| Compound | Symmetry | Case | Method | Remark | Result |
|---|---|---|---|---|---|
| In6NPSb4 | Pmm2 | neutral In vacancy (next to 2 P and 2 Sb), 24-atom cell | PBEsol | - | density of states within about 0.4 eV of the Fermi level 0.403 states/eV per atom |
| ZnSnSiO₅ | C2/c, #15 | - | SevenNet-0 (machine-learned potential) | - | highest zone-centre vibration of the computed cell 930.0 cm⁻¹ |
| In₄Se₃S | P6₃mc, #186 | As_Se defect (site 3 of 3), substitution level 1/18 | B3LYP | doubtful | net spin moment of the cell 1 μB |
| Sr₂Zn₃As₂O₂ | I4/mmm, #139 | - | r2SCAN | - | volume 17.6 Å³/atom |
| (112̄0) Sc₄Ag₂CuAl surface | R3̄m, #166 | slab thickness = 9.5 Å | PET-OMat-S (machine-learned potential) | - | surface energy 1.09 J/m2 |
| (112̄0) BaLaAu₂Sn₂ surface | P3̄m1, #164 | slab thickness = 4.8 Å | PET-OMat-S (machine-learned potential) | - | surface energy 0.66 J/m2 |
| NaZr3O6 | Cm | - | PBEsol | - | density of states within about 0.4 eV of the Fermi level 0.339 states/eV per atom |
| (110) CaLaS₂ surface | P4/mmm, #123 | slab thickness = 17.2 Å | HSE06 | - | density of states within about 0.2 eV of the Fermi level 0.247 states/eV per atom |
| NaCuF3 | Pnma | (001) surface, 5.4 Å film | HSE12s | - | ionization potential 8.66 eV |
| In₃Al₂P₄As | Imm2, #44 | - | HSE06 | - | lattice constant a 4.069 Å; lattice constant b 4.079 Å; lattice constant c 28.86 Å; density 4.140 g/cm³; mean distance to the nearest neighbour 2.463 Å; shortest distance between two atoms 2.402 Å |
| (100) MgNiSn₂ surface | Cmmm, #65 | slab thickness = 11.5 Å | PBEsol | - | work function 4.14 eV |
| (110) AgCu₉ surface | P4/mmm, #123 | slab thickness = 3.7 Å | MEAM (force field) | - | surface energy 1.24 J/m2 |
| (112̄0) CrTiHfN₃ surface | P3m1, #156 | slab thickness = 9.2 Å | PBEsol | not the ground state | mean distance to the nearest neighbour 2.026 Å; distance between the film's outermost nuclei 7.748 Å; shortest distance between two atoms 1.910 Å |
| Ca3Pt2Ga9 | C2/m | Mg substituting for Ca (16-fold site), 1 in 6 | N12 | doubtful: it includes the strain energy of another functional's geometry | substitution energy 1.67 eV |
| Y3WO7 | C2221 | - | HSE06 | - | density of states within about 0.4 eV of the Fermi level 0.167 states/eV per atom |
| (110) CuBiSF₂ surface | Cmcm, #63 | slab thickness = 7.3 Å | PBEsol | - | surface energy 0.26 J/m2 |